Simulation summary

[r2SCAN on HSE06 geometries] baddeleyite (zirconia), gallium at the zirconium position, charge +1, spin 1, about C1 symmetry, nucleus: O with 1 Ga at 1.89 Å and 2 Zr at 2.14 to 2.15 Å, 2.62 Å from the atom with the most spin (remark: a lower, rearranged state exists; in a test radical the isotropic part was over 25% off the all-electron value): isotropic hyperfine interaction with the oxygen-17 nucleus = -9.60 MHz, ¹⁷O anisotropic HFCC A_aniso (A∥ = A_iso + 2A_aniso) = 4.74 MHz
[r2SCAN on HSE06 geometries] monoclinic hafnium oxide in P2₁/c, complex formed by titanium at the hafnium position and nitrogen at the oxygen position, charge +2, spin 1/2, on the O site with 3 Hf at a mean 2.08 Å, about C1 symmetry, nucleus: O with 3 Hf at 2.04 to 2.12 Å, 2.8 Å from the atom with the most spin (remark: in a test radical the isotropic part was over 25% off the all-electron value): isotropic hyperfine interaction with the oxygen-17 nucleus = -6.62 MHz, ¹⁷O anisotropic HFCC A_aniso (A∥ = A_iso + 2A_aniso) = -3.45 MHz
[PBEsol on HSE06 geometries] θ-Al2O3 in C2/m, Mg on Al's site next to a vacancy of Al, charge -1, spin 3/2, on the Al site with 4 O at a mean 1.77 Å and the Al site with 6 O at a mean 1.93 Å, about Cs symmetry, nucleus: O with 2 Al at 1.90 Å, with the most spin (remark: the ground state is unsure): isotropic hyperfine interaction with the oxygen-17 nucleus = -9.60 MHz, ¹⁷O anisotropic HFCC A_aniso (A∥ = A_iso + 2A_aniso) = -36.7 MHz, ¹⁷O quadrupole coupling constant = -12.4 MHz, ∫(ρ↑ − ρ↓) dV over the atom's Voronoi cell = 0.756 electrons